Compound; Symmetry; expt.; Functional; Remark; Result
MgZr2I6; P-3m1; -; r²SCAN+rVV10; -; average volume per atom 32 Å³ per atom
Eu2NiWO6; I4/m; -; r²SCAN; -; magnetization M 1.2 μB per atom
LuSBr; Cmcm; -; r²SCANh; -; magnetization M 0.0 μB per atom
CeGa6; No. 125; density = 6.59 g/cm³ (PuGa6 type, X-ray density, X-ray diffraction); r²SCAN; -; "ρ_calc 6.65 g/cm^3; E_hull (compound itself excluded from the hull) -27 meV per atom; crystal binding energy relative to isolated atoms 3.38 eV/atom; electronic density of states at the Fermi level N(E_F) 0.17 per eV per atom"
MnTaWO6; P42nm; -; PBE; -; formation enthalpy -2.2 eV/atom
Ba2SrMoO6; No. 87; -; r²SCAN; -; magnetization M 0.0 μB per atom
LiTl2VCl6; P-3m1; -; r²SCAN+U+rVV10; -; magnetization M 0.0 μB per atom
CsPb2LaF8; No. 164; -; HSE06; -; average volume per atom 20 Å³ per atom
Sc3CBi; No. 221; -; PBE; -; magnetization M 0.0 μB per atom
Tl3TaS4; No. 217; -; PBE; -; formation enthalpy -0.7 eV/atom
CsLiTeO4; I-4; -; HSE06; -; theoretical energy gap 5.0 eV
KGdPd6O8; No. 200; -; r²SCAN; -; average volume per atom 12 Å³ per atom
AgTaSe3; No. 63; -; HSE06; -; theoretical energy gap 0.0 eV
MnTcO3; No. 62; -; r²SCAN+U; -; theoretical minimum direct band gap 0.90 eV
RbGd2AsS2; No. 164; -; PBE; -; "highest magnetic moment on any atom 6.89 μB; μ_0M 0.00 T; energy change from FM to the most stable non-FM ordering -7 meV per magnetic atom"
BaPaUO6; No. 129; -; r²SCAN; the magnetic order is undecided; magnetization M 0.1 μB per atom
CoZnGa2; No. 102; -; PBE; -; magnetization M 0.0 μB per atom
RbNaIn2Te4; I422; -; r²SCAN; -; "ρ_calc 5.05 g/cm^3; E_hull (compound itself excluded from the hull) 18 meV per atom; crystal binding energy relative to isolated atoms 2.77 eV/atom"
ordered CsHg0.5Zn0.5F3; No. 166; -; DD-r²SCANH with spin-orbit coupling; -; theoretical energy gap 5.7 eV
PH2F3; No. 1; -; HSE06; -; theoretical minimum direct band gap 8.39 eV
MgV2O5; No. 63; -; r²SCAN+rVV10; -; formation enthalpy -2.8 eV/atom
NiFeN; No. 123; -; r²SCAN; -; magnetization M 1.0 μB per atom
PbHg2CdF6; P4/nmm; -; r²SCAN; -; E_hull (compound itself excluded from the hull) 23 meV per atom
Cu4TiSe4; No. 215; -; HSE06+D3; -; formation enthalpy -0.6 eV/atom
SiNH; No. 31; -; r²SCAN; -; "ρ_calc 2.08 g/cm^3; E_hull (compound itself excluded from the hull) 23 meV per atom; crystal binding energy relative to isolated atoms 4.66 eV/atom"
CrOF2; No. 15; -; r²SCAN+U+rVV10; -; theoretical energy gap 0.0 eV
YbHf2Ta3Ge3; No. 129; -; r²SCAN; -; magnetization M 0.0 μB per atom
Na10Hg2O7; C2; -; r²SCAN; -; average volume per atom 15 Å³ per atom
S2N2; No. 14; formation enthalpy = 460 kJ/mol for S4N4 (monoclinic, 298 K); rev-vdW-DF2; -; formation enthalpy 0.7 eV/atom
BaNiO2; No. 43; -; a study of an altermagnet's splitting in HSE06 (with r²SCAN's k-mesh correction); from a coarse k-mesh; mean altermagnetic spin-splitting energy calculated with the HSE06 hybrid functional 0.073 eV
TlHgF3; Pnma; -; HSE06; -; theoretical minimum direct band gap 3.74 eV
KMn4O8; No. 12; -; r²SCAN+U; -; average volume per atom 15 Å³ per atom